otherwise clean InP(111)A-2×2, reaction H* → H(g) (desorption of a radical) at a surface In atom, a neighbouring P bears nothing, 1.80 nm² cell / RPBE//r2SCAN+rVV10 (remark: not checked against measurements) / desorption energy 1.37 eV
otherwise clean (001) surface of InAs in the β2(2×4) structure, reaction H* → H(g) (desorption of a radical) at a surface In atom at the trench's edge, adjacent to a bare arsenic site, in-plane cell area 2.96 nm² / RPBE//r2SCAN+rVV10 (remark: not checked against measurements) / desorption energy 1.37 eV